Computed values

When CF3 on an a-HfO2 surface with an OH density of 6.7 nm⁻² (molecular adsorbate, areal density 0.84 nm⁻²) is calculated with r2SCAN+rVV10 (remark: one small patch, and a learned potential made the glass), the deformation energy of the surface is 2.86 eV, the molecular deformation energy on adsorption is 0.27 eV, the E_int between the deformed adsorbate and surface is -3.69 eV, the dispersion component of the adsorption energy from the nonlocal correlation functional is -0.28 eV, the ΔE_ZPE on adsorption is 0.08 eV and the largest harmonic wavenumber of the adsorbed species is 1275 cm^-1.
We ran r2SCAN+rVV10//rev-vdW-DF2 on the reaction IrH(PF3)2* → Ir(PF3)2* + H* on Ir(111) (remark: the same calculation in rev-vdW-DF2 missed its lab check) and found that its energy barrier for the surface reaction from the adsorbed initial state is 0.15 eV.
We ran rev-vdW-DF2 on CN* dissociation to C* and N* on Al3Ta(110) terminated by Al and found that its C–N distance in the transition state, breaking bond is 2.23 Å, its imaginary frequency of the transition state (magnitude, rigid slab) is 121 cm^-1, its net atomic Bader charges summed over the adsorbate in the transition state is -3.67 e and its E_ZPE(TS) − E_ZPE(IS) is -0.06 eV.
We ran rev-vdW-DF2 on a 3-atom Ir cluster on α-cristobalite SiO2(101) at 4.9 Cl nm⁻² (most favorable adsorption geometry found, cluster unreacted with the surface) (remark: the same calculation in r2SCAN+rVV10 missed its lab check; rests on an intact structure that is metastable against reacting with the surface) and found that its energy released per atom when isolated adatoms aggregate into the cluster (positive if exothermic) is 1.77 eV, its E_form per atom (vs. bulk metal) is 4.18 eV and its mean adsorption energy per atom relative to free atoms (positive = exothermic) is 3.53 eV.
When the sublimation Y2(C2H12B2N)6(s) → Y2(C2H12B2N)6(g) (C2H12B2N has SMILES [BH3-][N+]([BH3-])(C)C) (molecular crystal, space group Pna21, 4 formula units per primitive cell) is calculated with r2SCAN-D4//rev-vdW-DF2 (remark: the same calculation in rev-vdW-DF2 missed its lab check on differences between like compounds), the electronic sublimation energy (no vibrational corrections) is 168.6 kJ mol⁻¹, the enthalpy of sublimation at 298 K, estimated as the static sublimation energy minus 2RT is 163.6 kJ mol⁻¹ and the D4 London dispersion contribution to the sublimation energy (no vibrations) is 113.3 kJ mol⁻¹.
When C at the Σ13 (510)[001] symmetric tilt grain boundary in bcc Mo (1.32 solute atoms per nm²) is calculated with DFT (PBEsol) (remark: the same calculation in r2SCAN missed its lab check), the energy change on moving the solute from its most stable bulk Mo site to the most stable segregation site (negative if bound) is -2.66 eV.
When aqueous [Hf(C6H5O7)(OH)(H2O)3] (distorted capped trigonal prismatic, singlet, ligand bound by 1 alcohol O and 2 carboxyl O, protonated at carboxyl O; ligand, in any protonation state: citrate) is calculated with B3LYP-D4/C-PCM with no outer waters, the O–H distance for the bond involving the most positive hydrogen atom is 0.972 Å, the ZPE correction is 537.5 kJ mol⁻¹ and the hafnium coordination number (CN) is 7.
We ran rev-vdW-DF2//r2SCAN+rVV10 on the reaction Ru(EtCp)2 → C14H17Ru* + H* (by C-H scission; Ru(EtCp)2 = bis(ethylcyclopentadienyl)ruthenium) at a full inhibitor layer of C6H6 (bound by C6H6 → C6H6*; 2.5 per nm²), less one molecule per cell, on pristine Ru(0001) (cell footprint 1.57 nm²) (remark: not checked against measurements; the inhibitors move aside, over an unknown barrier) and found that its transition-state energy relative to the separated reactants is 0.28 eV, its activation barrier relative to the adsorbed state is 1.05 eV, its transition-state destabilization by the inhibitor (positive if raised), inhibited minus uninhibited surface at their respective best sites is 2.12 eV and its E(adsorbed products) − E(separated reactants) is -1.09 eV.
We ran LAK + Boltzmann transport with a constant mean free path on Zr3O (#167) (geometry optimized at the r²SCAN level) (remark: not checked against measurements) and found that its transverse orbital magnetoresistance Δρ/ρ at Bλ = 100 T nm (averaged over three axes) is 2.6 %, its transverse orbital magnetoresistance Δρ/ρ at Bλ = 1000 T nm (averaged over three axes) is 63 %, its longitudinal orbital MR ratio [ρ(B) − ρ(0)]/ρ(0) at Bℓ = 100 T nm, three-axis mean is 0.96 % and its longitudinal orbital MR ratio [ρ(B) − ρ(0)]/ρ(0) at Bℓ = 1000 T nm, three-axis mean is 12 %.
When TiCl4 adsorbed on the bare (111) facet of Pd (molecular adsorbate, areal density 0.95 nm⁻²) is calculated with r2SCAN+rVV10, the minimum Ti-Pd distance between adsorbate Ti and surface Pd is 2.27 Å, the minimum Cl-Pd distance between adsorbate Cl and surface Pd is 2.42 Å and the largest-magnitude change in Ti-Cl bond length on adsorption (signed) is 0.265 Å.
We ran r2SCAN molecular dynamics on one impact of a neutral 14.3 eV Xe atom on bare Pt(111) (incident at 45° from the normal, on a line that passes 1.84 Å from Pt at the top and 1.91 Å from Pt at the top, slab at 0 K) (remark: not checked against measurements; one trajectory, not a mean) and found that its number of ruptured substrate bonds in the final configuration is 0.00.
We ran hybrid DFT (HSE06) on an O atom (bonded to 1 H at 0.97 Å, 1 Zn at 2.03 Å and 2 In at 2.12 to 2.33 Å; bonded to the added H; 5.4 Å into the amorphous InGaZnO4 from the interface) at Al on Ga's site with added H (charge +1; 6.1 Å into the amorphous InGaZnO4 from the interface) in a stack of bilayer of a-HfO2 on top of a-InGaZnO4 (remark: one small model of the interface) and found that its ground-state IAO charge of O is -0.85 e.
We ran r2SCAN+rVV10 on the reaction O-H* + HfCp2Me2 → O-Hf(C5H5)2Me* + CH4 (HfCp2Me2 = bis(cyclopentadienyl)dimethylhafnium) on hydroxylated m-ZrO2(-111), bridging OH coverage 4.5 nm⁻² (cell footprint 1.33 nm²) and found that its Bader net atomic charge of the reacting O at the saddle point is -1.29 e, its Bader net atomic charge of the reacting H at the saddle point is 0.48 e, its Bader net atomic charge of the reacting Hf at the saddle point is 2.26 e and its Bader net atomic charge of the reacting C at the saddle point is -0.41 e.
We ran ωB97X-D3(BJ) on the gas-phase silylation Zn(C2H5)2 + SiH2Cl2 → Zn(SiHCl2)(C2H5) + C2H6 and found that its ΔS of reaction at 1 bar and 298 K is -5.9 J/(mol K) and its ΔZPVE from reactants to products is 6.8 kJ mol⁻¹.
We ran r2SCAN-D4//PBE0-D3(BJ) on the gas-phase reaction SrCl2 → SrCl + Cl (remark: not checked against measurements) and found that its bond-breaking enthalpy at 298 K is 477.3 kJ mol⁻¹.
We ran r2SCAN+rVV10 on rock salt Al0.75Sc0.25N with Mg on 18.8% of the cation sites and compensating vacancies on 6.25% of the N sites (stress-free, one quasi-random Al27Sc12Mg9N45 cell) (remark: this method missed its lab check) and found that its energy difference from the wurtzite phase, E − E_wurtzite is -22.4 meV per formula unit.
We ran rev-vdW-DF2//r2SCAN+rVV10 on the reaction RuCp2 → C10H9Ru* + H* (by C-H scission, with the H going to the surface's N; RuCp2 = bis(cyclopentadienyl)ruthenium) at a full inhibitor layer of bis(dimethylamino)dimethylsilane (bound by SiMe2(NMe2)2 → SiC4H12N* + C2H6N*; 1.1 per nm²) on bare TiN(100) (1.78 nm² cell) (remark: not checked against measurements) and found that its transition-state energy relative to the separated reactants is 1.11 eV, its transition-state destabilization by the inhibitor (positive if raised), inhibited minus uninhibited surface at their respective best sites is 0.69 eV and its E(adsorbed products) − E(separated reactants) is 0.84 eV.
We ran PBEsol ΔSCF on r2SCAN+rVV10 geometries on a C atom (bonded to H and 2 C, and to Si of the surface; one of 4 alike) of intact adsorbed benzene on clean Si(100)-p(2×2) surface with asymmetric dimers (adsorbed at an areal density of 0.85/nm²) and found that its C 1s BE (vs. E_vac of the adsorbate-free surface, one-point calibration to experiment) is 289.36 eV.
We ran optB88-vdW//rev-vdW-DF2 on the splitting of surface-bound CH3NH into surface-bound CH3N and one hydrogen adatom on the silicon/titanium-terminated (131) face of C54 TiSi2 (a-axis shortest, c-axis longest) (remark: the same calculation in rev-vdW-DF2 missed its lab check) and found that its energy barrier for the surface reaction from the adsorbed initial state is 1.08 eV.
When the reaction O-[C4H12NSi]* + HfCl4 → O-HfCl3* + [C4H12NSi]Cl at a full inhibitor layer of bis(dimethylamino)dimethylsilane (bound by SiMe2(NMe2)2 + H* → SiC4H12N* + C2H7N; 3.1 per nm²), less one molecule per cell, on amorphous Ta2O5 surface with an OH density of 4.7 nm⁻² (cell footprint 1.27 nm²) is calculated with optB88-vdW//r2SCAN+rVV10 (remark: not checked against measurements; one patch of a glass that a learned potential made; other bonds change too; the slab has a lower form), the reaction energy to the fully separated products, referenced to the separated reactants is -0.67 eV.
We ran a mean-field microkinetic model on r2SCAN+rVV10//rev-vdW-DF2 (worse than guessing on published processes) on thermal ALD of MoSi2 on Si-terminated tetragonal MoSi2(112) using Mo(C6H6)2 and then SiH3Cl (doses: 10 Pa for 2 s then 100 Pa for 10 s, with 5 s purges) (remark: this model missed its lab check; the model has no sink for the precursor's carbon, so any that stays limits growth; some by-products' volatility is assumed; saturation is unsure, as dense layers rebuild the surface; no growth of MoSi2, with solid SiC favoured; that may be false, as this functional puts deposition too far uphill; the lack of growth may be false, as a ligand can't leave in the model) and found that its net growth per cycle (GPC) of Mo at 100 °C is 0.00 atoms/nm² and its net growth per cycle (GPC) of Si at 100 °C is 0.00 atoms/nm².
When an In atom (bonded to 6 O; 3.88 Å from the defect) at an O vacancy (charge 0; the missing O was bonded to 2 In and 1 Ga; nearest metals Ga at 1.6 Å, In at 1.8 Å, In at 2.4 Å, Ga at 3.3 Å and Zn at 3.4 Å) in amorphous InGaZnO4 (cooled at 3 K/ps) is calculated with LAK on r2SCAN geometries (remark: such values missed their lab check, which had only other elements; a learned potential made the glass; the sign means little, as η is near 1), the ¹¹⁵In quadrupolar coupling constant C_Q is -223 MHz.
When B at a subsurface interstitial site of the Ni/Si-terminated NiSi(111) surface (axes b < a < c, 1.3 B atoms/nm², most stable site up to 2.15 Å deep) is calculated with rev-vdW-DF2, the height h of B above the top atoms of the bare surface is -1.04 Å, the distance between B and the closest Si atom is 2.00 Å, the distance between B and the closest Ni atom is 2.06 Å and the partial charge on B from Bader analysis is -0.97 e.
We ran harmonic transition-state theory on RPBE//rev-vdW-DF2 on protonation of adsorbed acac by NH3* to form Hacac* and NH2* on Rh(211) (Hacac: acetylacetone (enol), acac: acetylacetonate) (remark: a lower minimum lies just before the saddle) and found that its log10 of the forward rate constant in site⁻¹ s⁻¹ at 200 °C and unit coverages is 1.5, its log10 of the forward rate constant in site⁻¹ s⁻¹ at 300 °C and unit coverages is 3.2 and its log10 of the forward rate constant in site⁻¹ s⁻¹ at 400 °C and unit coverages is 4.4.